Calculated properties

Mg$_2$Cu$_4$S$_3$Se$_3$ (space group P3m1) by DFT-PBEsol -> theoretical energy gap 0.0 eV
Al2O3 (space group Pbcn) by DFT-PBEsol -> theoretical energy gap 5.5 eV [observed: Al2O3 (α, R-3c): band gap 8.7 eV (single crystal)]
Mg2Si (space group Fm-3m) by DFT (r2SCAN) -> theoretical energy gap 0.4 eV [observed: band gap 0.77 eV (antifluorite, 0 K)]
Zr$_3$VC$_4$ (space group Pm$\bar{3}$m), under biaxial strain of +2% in the (110) plane by DFT-PBE -> theoretical energy gap 0.0 eV
Pb$_6$SeTe$_5$ (space group P$\bar{3}$m1) by DFT (r2SCAN) -> theoretical energy gap 1.0 eV
TaPt$_3$S$_2$Se$_6$ (space group Pm), (010) plane strained biaxially by +2%, remaining dimensions unchanged by PBE+D3(BJ) -> theoretical energy gap 0.0 eV
silver monobromide (AgBr) (space group F$\bar{4}$3m) by GW (G₀W₀@PBE) -> theoretical energy gap 2.4 eV [observed: AgBr (Fm-3m): band gap 2.8 eV (probably optical gap)]
GdLuO$_3$ (space group P3m1) by DFT-PBE -> theoretical energy gap 3.2 eV